m-HfO2, Cu_i-Lu_Hf pair, charge -1, spin 1/2, about C1 symmetry, nucleus: Hf with 7 O at 2.03 to 2.28 Å, 4.31 Å from the atom with the most spin by r²SCAN on HSE06 geometries (remark: hardly checked against measurements for such a metal; this charge is never the stable one; the orbital term is left out, and may be large; the isotropic part lacks core polarization) → Hf-177 isotropic HFCC 40.6 MHz, ¹⁷⁷Hf anisotropic hyperfine parameter b (A∥ = a + 2b) 1.07 MHz
hydroxylated hexagonal La2O3(0001) with a surface OH concentration of 10.0 × 10¹⁴ cm⁻², O atom (in C4H10AlO; bonded to C and Al, and to La of the surface; accepting 2 H bonds from O) of the adsorbed product of the step O-H* + AlMe2(OiPr) → O-AlMe(OiPr)* + CH4, coverage 0.83 per nm² by r²SCAN ΔSCF on r²SCAN+rVV10 geometries (remark: its lab check passed, but had no case like this; one of several forms of this termination; the surface is metastable, as it has a lower form; the substrate's O line converged slowly; the product may have lower forms) → O 1s core-level shift excluding final-state screening, relative to the same line of the substrate 1.50 eV
bare (110)-oriented tungsten surface, C atom (bonded to H and 2 C, and to 2 W of the surface) of intact adsorbed Ru(EtCp)2, coverage 0.88 per nm² by PBEsol ΔSCF on r²SCAN+rVV10 geometries (remark: not checked against measurements; partly dissociated, with a bond stretched by over 18%) → C 1s core-level shift (CLS), vacuum-aligned by adding the adsorbate-free surface's work function, referenced to C bonded to H, 2 C and Ru in an isolated Ru(EtCp)2 molecule (heavy-neighbour distances 1.43, 1.43 and 2.18 Å) -0.49 eV
amorphous multicomponent oxide with In, Ga and Zn cations in a mole ratio of 4:2:3, Zn atom (bonded to 4 O; 3.61 Å from the defect) at an O vacancy (charge +2; the missing O was bonded to 2 In, 1 Ga and 1 Zn; nearest metals In at 2.1 Å, Zn at 2.3 Å, Ga at 2.5 Å, In at 2.7 Å and In at 3.4 Å) by LAK on r²SCAN geometries (remark: such values missed their lab check; a learned potential made the glass) → ⁶⁷Zn quadrupole coupling C_Q (eQV_zz/h) 28.8 MHz